* cubic indium oxide, point defect Mo_In, charge +1, spin 1, on the In site with 6 O at a mean 2.19 Å, about C2 symmetry, nucleus: In with 6 O at 2.12 to 2.30 Å, 3.39 Å from the atom with the most spin, mean of 2 alike: r2SCAN on HSE06 geometries ¹¹⁵In nuclear quadrupole coupling constant -86.3 MHz, spin density integrated over the atom's Voronoi cell 0.007 electrons